Calculated properties

At the PBEsol on HSE06 geometries level, an indium–hydrogen defect pair (In(Hf)–H(i)) in monoclinic hafnium oxide (P2_1/c, No. 14) (charge -1, spin 1/2, about C1 symmetry, nucleus: O with 4 Hf at 2.12 to 2.28 Å, 2.14 Å from the atom with the most spin) (remark: this charge is never the stable one; the sign means little, as η is near 1) shows a quadrupole coupling eQVzz/h of ¹⁷O of -0.29 MHz.
At the r2SCAN on HSE06 geometries level, Ge on Al's site next to Zr on Al's site in alpha-Al2O3 (R-3c) (charge +1, spin 1/2, about C3 symmetry, nucleus: O with 4 Al at 1.86 to 1.98 Å, 4.89 Å from the atom with the most spin, mean of 3 alike) (remark: this charge is never the stable one) shows a quadrupole coupling eQVzz/h of ¹⁷O of 2.79 MHz and a net spin on the atom (in its Voronoi cell) of 0.005 electrons.
At the r2SCAN on HSE06 geometries level, C on O's site next to Y on Hf's site in HfZrO4 (Pc) (polar orthorhombic phase, Hf and Zr in alternate (001) planes, charge 0, spin 1/2, on the O site with 2 Hf and 2 Zr at a mean 2.19 Å, about C1 symmetry, nucleus: O with 2 Zr at 2.03 to 2.17 Å and 1 Hf at 2.11 Å, 2.69 Å from the atom with the most spin) (remark: this charge is never the stable one) shows a quadrupole coupling eQVzz/h of ¹⁷O of 1.29 MHz and a net spin on the atom (in its Voronoi cell) of 0.037 electrons.
At the r2SCAN on HSE06 geometries level, a germanium–germanium defect pair (Ge(Zr)–Ge(Zr)) in baddeleyite (zirconia) (charge -1, spin 1/2, about C1 symmetry, nucleus: O with 1 Ge at 1.83 Å and 2 Zr at 2.11 to 2.18 Å, 1.83 Å from the atom with the most spin) (remark: this charge is never the stable one) shows a quadrupole coupling eQVzz/h of ¹⁷O of -4.66 MHz and a net spin on the atom (in its Voronoi cell) of 0.066 electrons.